ωB97X-D3(BJ) gives gaseous C5Me5⁺ (triplet, cation of: pentamethylcyclopentadienyl radical) a zero-point energy of 5.979 eV.

r2SCAN on PBEsol geometries gives hafnium atoms randomly occupying silicon lattice sites in HfSi<sub>2</sub> (hafnium disilicide) [Cmcm, no. 63] (5.9 defects per 100 lattice sites, i.e. 9% of the Si sublattice) (remark: many defects may have changed form on relaxing; a cell changed shape, which a film might not allow) a rough share of the projected density of states at the Fermi level (on Hf) of 77 % and a rough share of the projected density of states at the Fermi level (on Si) of 23 %.

harmonic transition-state theory on rev-vdW-DF2 predicts that the reaction Mo(CH2CHCH2)Cp(CO)2* + O* → MoCp(CO)2* + CH2CH(CH2)O* on Mo(110) (remark: this method missed its lab check on barriers; only an estimate, as no saddle converged) has a log10 of the forward rate constant in s⁻¹ (200 °C, per site at unit coverages) of -0.8, a log10 of the forward rate constant in s⁻¹ (300 °C, per site at unit coverages) of 1.8, a log10 of the forward rate constant in s⁻¹ (400 °C, per site at unit coverages) of 3.6 and a log10 of the backward rate constant in s⁻¹ (300 °C, per site at unit coverages) of 6.8.

r2SCAN meta-GGA predicts that an O vacancy with 2 added H near the a-SiO<sub>2</sub>/a-InGaZnO<sub>4</sub> interface (model 2) (d<sub>int</sub> = 0.4 Å (in a-SiO<sub>2</sub>, from interface #1)) (remark: one site in one model; shallow levels aren't counted; the passivant doesn't stay bonded at the defect; includes a wider rearrangement of the stack; its depth differs with its charge) has a stable charge with the Fermi level at the VBM of amorphous InGaZnO4 of 4 e and a stable charge with the Fermi level at the CBM of amorphous InGaZnO4 of 2 e.